Task: estimate the r²SCAN+rVV10//rev-vdW-DF2 result for the dissociation of adsorbed HCOOH to adsorbed CHOH and O on Ir(111) with 3.1 preadsorbed acetylacetonate ligands per nm² (1.61 nm² cell, acac: acetylacetonate) (remark: the same calculation in rev-vdW-DF2 missed its lab check on clean surfaces' barriers; the layer rearranges into a lower form than its reference; the layer has a lower arrangement that the search missed; counts from the reactant's rearranged layer; the top may be too high, as its layer is in a higher form than the reactant's; the search may have missed a lower arrangement of the layer).
Answer: E$_{a}$ from the adsorbed reactant 1.56 eV and activation barrier for the back reaction starting from separately adsorbed products 0.60 eV

Q: What does r²SCAN+rVV10//rev-vdW-DF2 give for the reaction Ru(CH2CHCHCH2)(PhEt)* → Ru(PhEt)* + CH2CHCHCH2* on Ru(10-15) precovered with 5.9 O per nm² (1.69 nm² cell, PhEt: ethylbenzene) (remark: the same calculation in rev-vdW-DF2 missed its lab check on clean surfaces' barriers; the layer rearranges into a higher form than its reference, and a lower one may exist; the search may have missed a lower arrangement of the layer; the top lies below the separated reactants or products)?
A: The E$_{a}$ from the adsorbed reactant is -0.04 eV and the E$_{TS}$ − E(gas-phase reactant) is -3.35 eV.

Q: What does rev-vdW-DF2 give for the reaction Rh(CH2CHCHCH2)(Cp)* → Rh(CH2CHCHCH2)* + (Cp)* on Rh(111) precovered with 5.7 NH per nm² (surface cell area 1.57 nm²) (remark: this method missed its lab check on clean surfaces' barriers; an adsorbate's ring lies on the surface, and has nearly left its metal; an adsorbed state may be short-lived)?
A: The E$_{a}$ from the adsorbed reactant is 0.08 eV.

Q: What does RPBE//rev-vdW-DF2 give for the reaction Al(C2H5)2(acac)* → Al(C2H5)(acac)* + C2H5* on Al/Cu-terminated η2-CuAl(001) (axes b < c < a) (acac: acetylacetonate) (remark: the saddle has no imaginary mode on a rigid slab)?
A: The E$_{a}$ from the adsorbed reactant is 0.76 eV and the E$_{TS}$ − E(gas-phase reactant) is 0.47 eV.

Q: What does r²SCAN+rVV10//rev-vdW-DF2 give for the dissociation of adsorbed CH$_{3}$CH(CH$_{3}$)OH into adsorbed CH$_{3}$CH(CH$_{3}$)O and H on Mo(110) with 2.3 preadsorbed Cp ligands per nm² (surface cell area 1.75 nm²) (remark: the same calculation in rev-vdW-DF2 missed its lab check on clean surfaces' barriers)?
A: The E$_{a}$ from the adsorbed reactant is 0.26 eV.

Q: What does RPBE//rev-vdW-DF2 give for the reaction Al(dmap)* → Al* + dmap* on Al-terminated θ-CuAl2(001) precovered with 2.7 dmap per nm² (1.83 nm² cell, dmap: 1-dimethylamino-2-propoxide) (remark: the surface itself rearranges; the layer rearranges into a higher form than its reference, and a lower one may exist; the search may have missed a lower arrangement of the layer; only an estimate, as no saddle converged)?
A: The E$_{a}$ from the adsorbed reactant is 1.84 eV.

Task: estimate the RPBE//rev-vdW-DF2 result for the reaction H2* → 2 H* on Ru/Si-terminated CsCl-type RuSi(110) precovered with 6.2 P per nm² (0.97 nm² cell).
Answer: E$_{a}$ from the adsorbed reactant 0.82 eV, activation barrier for the back reaction starting from separately adsorbed products 0.71 eV and E$_{TS}$ − E(gas-phase reactant) 0.86 eV

Q: What does RPBE//rev-vdW-DF2 give for the reaction CH3CH2CH3* → CH3CH2CH2* + H* on Pt(111) (remark: the reactant is unbound in this method, so this means little)?
A: The E$_{a}$ from the adsorbed reactant is 0.90 eV.